Simulation summary

palladium (space group Fm-3m), nitrogen interstitial, N at its most stable position, relative to N₂ gas / RPBE on rescaled r2SCAN geometries (remark: the same calculation in r2SCAN missed its lab check on heats of solution; run without spin, though r2SCAN would give the crystal moments) / energy of solution ΔE_sol (ZPE not included) 1.66 eV / solution energy including r2SCAN zero-point energy 1.69 eV
extra Sb atom in fluorosilicate glass (SiOF) with 7% F, net charge 0, mean of per-cell minimum-energy sites / r2SCAN+rVV10 on r2SCAN geometries (remark: not checked against measurements; the glass is a bond-switching model) / incorporation energy with respect to bulk Sb 2.55 eV / E_sol vs. isolated Sb atom -0.25 eV
zirconium mononitride (space group Fm-3m), silicon-on-zirconium substitution / RPBE on r2SCAN geometries (remark: not checked against measurements) / defect formation energy of dissolved Si, chemical potentials fixed by bulk Si and bulk Zr 4.63 eV
Al_i in amorphous AlN, charge q = +1, EF − E_VBM = Eg/2, mean of the per-cell minimum-energy sites / DFT-r2SCAN (remark: not checked against measurements; a learned potential made the glass; an electronic state is unsure) / incorporation energy with respect to bulk Al 0.12 eV / E_sol vs. isolated Al atom -3.47 eV
Cu_i in amorphous MgAl₂O₄, charge q = +1, EF − E_VBM = Eg/2, mean of the per-cell minimum-energy sites / DFT-r2SCAN (remark: not checked against measurements; a learned potential made the glass) / incorporation energy with respect to bulk Cu 1.37 eV / E_sol vs. isolated Cu atom -2.53 eV
nickel monoaluminide (space group Pm-3m), bound N–vacancy pair, with the vacancy on the Ni site,, N coordinated by 1 Ni and 4 Al, vacancy formation energy included, N from NH₃ releasing H₂, removed Ni referenced to elemental Ni / DFT-r2SCAN (remark: not checked against measurements) / energy of solution ΔE_sol (ZPE not included) 2.58 eV / solution energy E_sol including zero-point energy 2.15 eV
amorphous silicon oxycarbide with 9% C and no H (modelled as Si42C10O64), one NH3 molecule, at one cell's lowest site, centred 2.19 Å from the nearest atom of the undisturbed glass, closest contact N to Si 1.98 Å / r2SCAN on r2SCAN+rVV10 geometries (remark: not checked against measurements; the glass is a bond-switching model; for the intact gas, which may also react with the glass) / energy of solution from the gas phase (negative if energetically favourable) -0.64 eV
one Rh interstitial in organosilicate glass (SiCOH) with one CH3 per Si, charge q = +1, EF − E_VBM = Eg/2, mean of the per-cell minimum-energy sites / DFT-r2SCAN (remark: not checked against measurements; the glass is a bond-switching model) / incorporation energy with respect to bulk Rh 4.00 eV / E_sol vs. isolated Rh atom -1.40 eV